{"formula": "Cl6 Cs1 In1 Pb1", "sg": "P312", "xc": "MS1", "heat of formation [eV/atom]": -1.4}
{"formula": "Fe7Co", "sg": "R-3m", "xc": "HISS", "theoretical band-gap energy [eV]": 0.0}
{"formula": "Zn2SeCl2", "sg": "P-3m1", "case": "on the lattice of Zn2SCl2", "xc": "r2SCAN+D3(BJ)", "remark": "without LO-TO splitting", "highest optical phonon frequency at Γ [cm^-1]": 284}
{"formula": "Y2Zn6Mg", "sg": "P-3m1", "xc": "r²SCAN", "electronic density of states near the Fermi level (within about 0.2 eV) [states/eV per atom]": 0.649}
{"formula": "zinc-blende SiGe", "sg": "F-43m", "case": "at 4.5 GPa", "xc": "r2SCANh", "theoretical minimum direct energy gap [eV]": 3.214}
{"formula": "As4 Ga1 In3", "sg": "Pmm2", "xc": "WC", "heat of formation [eV/atom]": -0.2}
{"formula": "TiAgZnAl", "sg": "Pmmm", "xc": "PBEsol", "bulk modulus B [GPa]": 118}
{"formula": "wolframite-type ScTaO4", "sg": "P2/c", "case": "-3% uniaxial strain along [010], other dimensions held", "xc": "AK13", "ε∞ (isotropic average)": 4.659, "n∞ (orientational average)": 2.158}
{"formula": "Al2 Ga1 In1 N4", "sg": "I-42m", "case": "+2.4% biaxial strain in the (001) plane", "xc": "vdW-DF-C09", "theoretical band-gap energy [eV]": 2.0}
{"formula": "B1 S1", "sg": "P-3m1", "xc": "PBEsol on HSE06 bands+SOC", "orientation-averaged electron mobility at 300 K [cm²/Vs]": 177.5, "basal-plane electron mobility at 300 K [cm²/Vs]": 214.0, "μe,∥c (300 K) [cm²/Vs]": 104.6, "hole mobility in the ab plane at 300 K [cm²/Vs]": 73.70}
{"formula": "Ba4 O1 Te3", "sg": "Pm-3m", "xc": "PBEsol", "elastic modulus C44 [GPa]": 13.08, "Poisson's ratio from the Hill-averaged bulk and shear moduli": 0.260, "longitudinal wave velocity of the polycrystalline aggregate [km s⁻¹]": 3.450, "transverse elastic wave velocity in the polycrystal [km s⁻¹]": 1.966, "Debye temperature (elastic) [K]": 193.4}
{"formula": "Ta2WCB2", "sg": "Amm2", "xc": "OFR2", "remark": "doubtful: it includes the strain energy of another functional's geometry", "heat of formation [eV/atom]": 0.0}